First-principles data

According to HSE06, SrCaPbTiO6 (I-4, #82) (-1.5% biaxial strain parallel to (001)) (remark: doubtful: it includes the strain energy of another functional's geometry) has an energy relative to the unstrained cell of 5.734 meV/atom. At the LDA level, MoSeTe (P-6m2, #187) (+2.4% biaxial strain parallel to (0001)) shows a lowest optical phonon at the zone centre (negative if imaginary) of 29.33 cm⁻¹.